Relaxed structures from a DFT study of these cases:
- H2O adsorbed on a full inhibitor layer of acetylacetone (enol) (bound by Hacac → C5H7O2* + H*; 2.6 per nm²) on bare C54-TiSi2(001)
- the reaction C5H7O2* + H2O → Hacac + OH* at a full inhibitor layer of acetylacetone (enol) (bound by Hacac → C5H7O2* + H*; 2.6 per nm²) on bare C54-TiSi2(001)

They can include metastable forms and reference structures, such as a clean host or a free molecule. Learned potentials proposed many of the starting structures, and made any amorphous part.

A slab (C20H34O9Si64Ti32), relaxed in r2SCAN+rVV10 with the first 48 atoms held:
159
Lattice="12.5473 0 0 -1.763 12.492 0 0 0 27.5" pbc="T T F"
Si 4.962 0.254 6
Ti 2.242 0.781 6
Si 12.07 1.307 6
Si 9.447 1.816 6
Ti 6.727 2.342 6
Si 4.008 2.869 6
Si 1.384 3.377 6
Ti 11.212 3.904 6
Si 8.493 4.43 6
Si 5.869 4.939 6
Ti 3.15 5.465 6
Si 0.43 5.992 6
Si 10.354 6.5 6
Ti 7.634 7.027 6
Si 4.915 7.553 6
Si 2.292 8.062 6
Ti -0.428 8.588 6
Si 9.4 9.115 6
Si 6.776 9.623 6
Ti 4.057 10.15 6
Si 1.338 10.676 6
Si -1.286 11.184 6
Ti 8.542 11.711 6
Si 5.822 12.238 6
Ti 0 0 8.127
Si 9.828 0.527 8.127
Si 7.204 1.035 8.127
Ti 4.485 1.562 8.127
Si 1.765 2.088 8.127
Si 11.689 2.596 8.127
Ti 8.97 3.123 8.127
Si 6.25 3.65 8.127
Si 3.627 4.158 8.127
Ti 0.907 4.684 8.127
Si 10.735 5.211 8.127
Si 8.112 5.719 8.127
Ti 5.392 6.246 8.127
Si 2.673 6.773 8.127
Si 0.049 7.281 8.127
Ti 9.877 7.808 8.127
Si 7.158 8.334 8.127
Si 4.534 8.842 8.127
Ti 1.815 9.369 8.127
Si -0.905 9.896 8.127
Si 9.019 10.404 8.127
Ti 6.299 10.931 8.127
Si 3.58 11.457 8.127
Si 0.956 11.965 8.127
Si 3.615 0.461 10.229
Si 5.364 2.681 10.22
Si 0.021 3.593 10.235
Si 1.791 5.795 10.221
Ti 3.598 7.804 10.219
Si 10.776 8.902 10.221
Si 5.406 9.811 10.212
Ti 6.282 0.002 10.295
Si 0.922 1.03 10.272
Si 8.043 2.103 10.276
Ti 2.702 3.132 10.309
Si 9.891 4.146 10.297
Ti 7.185 4.682 10.258
Si 4.445 5.264 10.343
Ti 11.638 6.253 10.311
Si 8.927 6.79 10.28
Si 6.341 7.264 10.29
Si 0.879 8.326 10.298
Si 2.771 10.365 10.301
Ti 0.039 10.92 10.337
Si 9.832 11.499 10.29
Si 7.229 11.943 10.306
Ti 10.745 1.56 10.424
Ti 8.079 9.389 10.399
Si 5.769 1.54 12.23
Si 3.216 1.594 12.248
Si 2.222 4.664 12.236
Si 5.09 10.986 12.196
Si 7.808 3.372 12.339
Si -0.408 4.733 12.254
Si 11.158 7.776 12.257
Si -0.581 12.337 12.33
Si 6.766 5.913 12.412
Si 4.022 6.641 12.446
Si 3.102 9.036 12.385
Ti 8.33 0.737 12.498
Ti 0.662 2.405 12.515
Ti 4.887 3.914 12.536
Ti 9.505 5.547 12.489
Ti 1.251 6.99 12.549
Si 8.547 7.994 12.509
Ti 5.849 8.532 12.492
Si 0.572 9.61 12.545
Ti 10.331 10.173 12.496
Ti 2.452 11.758 12.496
Si 11.113 0.173 12.631
Si 10.337 2.93 12.619
Si 7.595 10.778 12.659
H 6.167 5.014 13.598
O 7.559 8.361 13.935
H 0.49 10.036 14
H 11.142 0.527 14.104
H 10.436 2.676 14.101
O 7.687 0.638 14.339
O 4.018 3.67 14.298
O 10.153 5.773 14.305
O 10.25 10.115 14.339
O 3.069 12.012 14.346
O 1.205 2.669 14.361
O 0.587 6.774 14.384
H 5.169 9.302 14.377
C 7.378 9.76 14.429
C 5.965 9.746 15.005
H 2.735 8.706 15.171
H 2.972 10.191 15.218
H 5.611 10.754 15.223
C 4.872 0.137 15.48
C 7.301 0.946 15.515
C 3.754 3.856 15.532
C 10.314 6.069 15.535
C 9.617 10.287 15.478
H 2.811 0.586 15.593
C 1.352 3.014 15.583
C 0.273 6.649 15.617
C 8.28 10.123 15.553
O 2.897 9.422 15.8
H 8.716 2.484 15.88
H 5.106 5.443 15.934
H 5.948 9.153 15.924
C 6.003 0.753 16.025
H 8.415 6.865 15.993
C 2.525 3.546 16.136
H 11.883 3.459 16.059
C 11.538 6.397 16.134
C 3.578 0.134 16.231
H 8.518 5.121 16.183
H 2.33 6.513 16.156
H -0.211 1.789 16.349
H 5.753 3.842 16.25
C 4.856 4.461 16.35
H 9.212 0.901 16.435
C 8.354 1.577 16.375
C 0.14 2.821 16.443
C 9.059 6.055 16.355
H -1.498 11.572 16.373
H 1.508 11.591 16.415
H 7.811 10.289 16.518
C 1.39 6.84 16.603
C 10.5 10.66 16.624
H 1.493 7.902 16.845
H -1.303 9.876 16.79
H 5.856 1.142 17.024
H 3.632 0.678 17.172
H 2.468 3.767 17.194
H 11.49 6.47 17.214
H 8 1.813 17.377
H 4.595 4.566 17.401
H 9.246 6.192 17.418
H 0.323 3.06 17.488
H 1.214 6.287 17.525
H 9.929 10.816 17.538

A slab (C20H32O8Si64Ti32), relaxed in r2SCAN+rVV10 with the first 48 atoms held:
156
Lattice="12.5473 0 0 -1.763 12.492 0 0 0 27.5" pbc="T T F"
Si 4.962 0.254 6
Ti 2.242 0.781 6
Si 12.07 1.307 6
Si 9.447 1.816 6
Ti 6.727 2.342 6
Si 4.008 2.869 6
Si 1.384 3.377 6
Ti 11.212 3.904 6
Si 8.493 4.43 6
Si 5.869 4.939 6
Ti 3.15 5.465 6
Si 0.43 5.992 6
Si 10.354 6.5 6
Ti 7.634 7.027 6
Si 4.915 7.553 6
Si 2.292 8.062 6
Ti -0.428 8.588 6
Si 9.4 9.115 6
Si 6.776 9.623 6
Ti 4.057 10.15 6
Si 1.338 10.676 6
Si -1.286 11.184 6
Ti 8.542 11.711 6
Si 5.822 12.238 6
Ti 0 0 8.127
Si 9.828 0.527 8.127
Si 7.204 1.035 8.127
Ti 4.485 1.562 8.127
Si 1.765 2.088 8.127
Si 11.689 2.596 8.127
Ti 8.97 3.123 8.127
Si 6.25 3.65 8.127
Si 3.627 4.158 8.127
Ti 0.907 4.684 8.127
Si 10.735 5.211 8.127
Si 8.112 5.719 8.127
Ti 5.392 6.246 8.127
Si 2.673 6.773 8.127
Si 0.049 7.281 8.127
Ti 9.877 7.808 8.127
Si 7.158 8.334 8.127
Si 4.534 8.842 8.127
Ti 1.815 9.369 8.127
Si -0.905 9.896 8.127
Si 9.019 10.404 8.127
Ti 6.299 10.931 8.127
Si 3.58 11.457 8.127
Si 0.956 11.965 8.127
Si 3.611 0.453 10.236
Si 5.366 2.675 10.225
Si 0.025 3.593 10.235
Si 1.793 5.796 10.221
Ti 3.614 7.794 10.21
Si 10.779 8.908 10.225
Si 5.401 9.814 10.212
Si 0.918 1.04 10.268
Si 8.042 2.097 10.276
Ti 2.706 3.131 10.317
Si 9.893 4.146 10.303
Ti 7.188 4.681 10.263
Si 4.449 5.254 10.341
Ti 11.639 6.254 10.315
Si 8.932 6.788 10.285
Si 6.346 7.259 10.287
Si 0.885 8.322 10.272
Si 2.764 10.347 10.324
Ti 0.03 10.93 10.293
Si 9.834 11.491 10.296
Si 7.238 11.94 10.306
Ti 4.517 12.481 10.305
Ti 10.747 1.555 10.426
Ti 8.079 9.386 10.407
Si 5.783 1.534 12.245
Si 2.214 4.677 12.243
Si 5.107 10.988 12.204
Si 3.237 1.595 12.256
Si 7.825 3.372 12.342
Si -0.409 4.729 12.254
Si 11.09 7.748 12.254
Si -0.545 12.348 12.319
Si 6.764 5.911 12.421
Si 4.028 6.618 12.438
Si 3.159 8.972 12.407
Si 0.62 9.631 12.408
Ti 8.349 0.739 12.5
Ti 0.665 2.414 12.516
Ti 4.882 3.902 12.544
Ti 9.513 5.539 12.511
Ti 1.264 7.039 12.526
Si 8.527 7.989 12.518
Ti 5.846 8.527 12.481
Ti 10.394 10.175 12.508
Ti 2.354 11.7 12.546
Si 11.131 0.168 12.629
Si 10.341 2.917 12.621
Si 7.619 10.778 12.67
H 6.174 5.007 13.606
H 1.069 10.609 13.624
O 7.565 8.372 13.953
H 11.18 0.525 14.1
H 10.44 2.66 14.101
O 4.002 3.703 14.32
O 10.171 5.786 14.347
O 0.509 6.831 14.324
O 3.232 12.076 14.301
O 7.79 0.64 14.358
O 1.207 2.686 14.371
H 5.196 9.374 14.399
C 7.411 9.775 14.444
O 10.323 10.128 14.359
C 6.002 9.78 15.038
H 5.677 10.791 15.283
C 4.989 0.159 15.441
H 3.016 0.909 15.496
C 1.273 3.215 15.534
C 3.677 4.045 15.504
C 10.287 6.235 15.536
C 0.17 7.045 15.537
C 9.666 10.306 15.484
C 7.426 0.885 15.557
C 8.33 10.131 15.558
H 11.797 3.77 15.804
H 5.026 5.661 15.783
H 8.332 6.921 15.923
H 1.546 8.606 15.937
H 5.996 9.165 15.945
H 8.892 2.356 15.996
C 3.654 0.263 16.11
C 6.13 0.699 16.061
C 2.413 3.824 16.076
C 11.458 6.778 16.094
H 1.412 11.771 16.125
H 12.168 2.143 16.346
C 0.002 3.168 16.326
H 5.636 4.107 16.322
C 4.743 4.738 16.301
H 8.566 5.21 16.263
H 9.345 0.726 16.444
C 8.508 1.431 16.439
C 9.031 6.195 16.354
H 2.126 7.006 16.365
C 1.245 7.655 16.388
H -1.491 11.635 16.381
H 7.869 10.303 16.526
C 10.527 10.712 16.637
H -1.262 9.946 16.823
H 3.71 0.672 17.117
H 5.98 1.048 17.074
H 2.297 4.187 17.089
H 11.362 7.062 17.134
H 0.123 3.546 17.339
H 4.429 4.968 17.317
H 9.2 6.438 17.401
H 0.934 7.817 17.418
H 8.172 1.615 17.457
H 9.943 10.866 17.543

A slab (C15H26O7Si64Ti32), relaxed in r2SCAN+rVV10 with the first 48 atoms held:
144
Lattice="12.5473 0 0 -1.763 12.492 0 0 0 27.5" pbc="T T F"
Si 4.962 0.254 6
Ti 2.242 0.781 6
Si 12.07 1.307 6
Si 9.447 1.816 6
Ti 6.727 2.342 6
Si 4.008 2.869 6
Si 1.384 3.377 6
Ti 11.212 3.904 6
Si 8.493 4.43 6
Si 5.869 4.939 6
Ti 3.15 5.465 6
Si 0.43 5.992 6
Si 10.354 6.5 6
Ti 7.634 7.027 6
Si 4.915 7.553 6
Si 2.292 8.062 6
Ti -0.428 8.588 6
Si 9.4 9.115 6
Si 6.776 9.623 6
Ti 4.057 10.15 6
Si 1.338 10.676 6
Si -1.286 11.184 6
Ti 8.542 11.711 6
Si 5.822 12.238 6
Ti 0 0 8.127
Si 9.828 0.527 8.127
Si 7.204 1.035 8.127
Ti 4.485 1.562 8.127
Si 1.765 2.088 8.127
Si 11.689 2.596 8.127
Ti 8.97 3.123 8.127
Si 6.25 3.65 8.127
Si 3.627 4.158 8.127
Ti 0.907 4.684 8.127
Si 10.735 5.211 8.127
Si 8.112 5.719 8.127
Ti 5.392 6.246 8.127
Si 2.673 6.773 8.127
Si 0.049 7.281 8.127
Ti 9.877 7.808 8.127
Si 7.158 8.334 8.127
Si 4.534 8.842 8.127
Ti 1.815 9.369 8.127
Si -0.905 9.896 8.127
Si 9.019 10.404 8.127
Ti 6.299 10.931 8.127
Si 3.58 11.457 8.127
Si 0.956 11.965 8.127
Si 3.603 0.46 10.234
Si 5.36 2.677 10.219
Si 1.794 5.788 10.201
Ti 3.599 7.8 10.212
Si 0.875 8.346 10.238
Si 5.406 9.815 10.214
Si 0.913 1.053 10.267
Si 8.052 2.084 10.265
Ti 2.695 3.144 10.326
Si -0.024 3.652 10.287
Si 9.899 4.152 10.305
Ti 7.184 4.689 10.269
Si 4.456 5.257 10.333
Ti 11.652 6.251 10.284
Si 8.933 6.768 10.293
Si 6.355 7.27 10.274
Si 10.803 8.853 10.277
Si 2.759 10.36 10.319
Ti 0.02 10.934 10.301
Si 9.836 11.486 10.297
Si 7.238 11.936 10.305
Ti 4.511 12.481 10.302
Ti 10.753 1.559 10.424
Ti 8.09 9.382 10.408
Si 5.769 1.53 12.234
Si 2.22 4.71 12.246
Si 5.109 10.991 12.204
Si 3.221 1.604 12.256
Si 7.766 3.319 12.311
Si -0.571 12.36 12.319
Si -0.392 4.865 12.358
Si 6.677 5.952 12.397
Si 4.034 6.629 12.431
Ti 1.332 7.087 12.358
Si 11.118 7.634 12.356
Si 3.19 8.998 12.4
Si 0.679 9.632 12.415
Ti 8.349 0.74 12.5
Ti 0.634 2.416 12.517
Ti 4.888 3.897 12.54
Si 8.535 7.99 12.522
Ti 5.859 8.528 12.482
Ti 10.406 10.162 12.504
Ti 2.373 11.726 12.543
Si 11.119 0.166 12.63
Si 10.329 2.911 12.59
Ti 9.413 5.502 12.63
Si 7.625 10.778 12.663
H 6.161 4.998 13.588
H 1.12 10.632 13.611
O 7.59 8.38 13.964
H 11.178 0.532 14.098
H 10.414 2.662 14.069
O 3.976 3.705 14.307
O 10.336 10.127 14.35
O 3.234 12.111 14.309
O 7.769 0.67 14.358
O 1.181 2.729 14.365
H 5.218 9.358 14.412
C 7.427 9.786 14.44
O 9.398 5.489 14.48
H 9.128 6.23 15.03
C 6.019 9.796 15.036
H 5.686 10.814 15.244
C 4.959 0.253 15.416
H 2.981 0.993 15.435
C 7.364 1.072 15.502
C 1.218 3.355 15.483
C 3.648 4.106 15.471
C 8.343 10.185 15.542
C 9.678 10.361 15.467
H 11.785 4.087 15.632
H 4.987 5.728 15.731
H 8.588 2.781 15.766
C 6.071 0.876 16.008
C 2.362 3.957 16.023
H 6.018 9.213 15.963
C 3.615 0.358 16.066
H 1.379 11.865 16.091
H 11.991 2.457 16.24
C -0.086 3.443 16.21
H 9.309 1.283 16.325
C 8.372 1.845 16.295
H 5.616 4.183 16.269
C 4.717 4.804 16.254
H -1.524 11.771 16.3
H 7.875 10.408 16.496
C 10.533 10.838 16.596
H -1.225 10.112 16.805
H 5.888 1.318 16.979
H 2.229 4.396 17.003
H 3.656 0.785 17.066
H 0.019 3.844 17.216
H 8.033 2.066 17.306
H 4.41 5.041 17.271
H 9.951 11.007 17.5
